| Compound | Space group | Case | Theory | Remark | Result |
|---|---|---|---|---|---|
| Ga1 In1 Sb2 | P3m1 | +1% biaxial strain in the (0001) plane | SevenNet-0 (machine-learned potential) | - | volume per atom 34 Å³/atom |
| Al2 Ga1 In1 O6 | R3 | - | PBE | - | volume per atom 10 Å³/atom |
| Mg1 Te1 | Fm-3m | started as P3121 | LDA | doubtful: it includes the strain energy of another functional's geometry | ΔE relative to the B1 phase 2.25 meV per atom |
| Bi1 O6 Sn2 Ta1 | Pmm2 | - | r²SCANh | - | calculated band gap 2.5 eV |